Simulation summary

At the r2SCAN meta-GGA level, an O atom (bonded to 1 In, 1 Ga and 1 Zn; 3.29 Å from the defect) at an O vacancy (charge +2; the missing O was bonded to 2 In, 1 Ga and 1 Zn; nearest metals In at 2.0 Å, Zn at 2.1 Å, Ga at 2.3 Å, In at 2.8 Å and In at 2.8 Å) in amorphous InGaZnO<sub>4</sub> cooled from the melt at 3 K/ps (remark: not checked against measurements; a learned potential made the glass; includes a lasting rearrangement of the glass; without the cell's charged background, about 0.2 eV higher per unit of positive charge; with the core hole its sign may differ) shows an initial-state O 1s binding-energy shift (relative to its element's mean in the defect-free film) of -0.30 eV and an initial-state O 1s binding-energy shift (relative to the same atom without the defect) of -0.05 eV.